Simulation summary

crystal & symmetry & case & method & remark & work function [eV] \\
\hline
(10-10)-oriented Co3Mn2Ge surface & P-3m1 & thickness t = 3.5 Å & hybrid DFT (HSE06) & doubtful & 4.18 \\
(110)-oriented CuPd4 surface & I4/mmm & thickness t = 3.9 Å & BEEF-vdW & - & 5.24 \\
(100)-oriented Sc5SbTe4 surface & I4/m & thickness t = 9.2 Å & DFT (r2SCAN) & - & 3.22 \\
(101)-oriented Co4RhTi5 surface & P4/mmm & thickness t = 11.5 Å & DFT (r2SCAN) & doubtful & 3.96 \\